CuMgInTe3 (Cm), p-type carriers | r²SCAN with spin–orbit coupling (remark: The undoped crystal's own electrons and holes change the coefficient by 10 μV/K or more up to 10¹⁸ per cm³ at 900 K, and the second set's often at heavier doping and lower temperature too. Those values hang on the gap, and on giving electrons and holes the same relaxation time. r2SCAN usually makes a gap too narrow. HSE06 gives these bands a gap of 1.24 eV) | Seebeck coefficient S at T = 600 K and doping concentration 1e+18 cm⁻³: 580 uV/K | Seebeck coefficient S at T = 600 K and doping concentration 1e+19 cm⁻³: 385 uV/K | Seebeck coefficient S at T = 600 K and doping concentration 1e+20 cm⁻³: 209 uV/K | Seebeck coefficient S at T = 600 K and doping concentration 1e+21 cm⁻³: 71 uV/K